Q: What does GGA-PBE give for rhombohedral HfZrC₂ (R3̄m) (-2% (0001) biaxial strain)?
A: The theoretical electronic band gap is 0.00 eV.

Task: estimate the LAK result for tetragonal Sr₂Fe₂OS₂F₂ (I4/mmm) (FM state).
Answer: theoretical electronic band gap 0.00 eV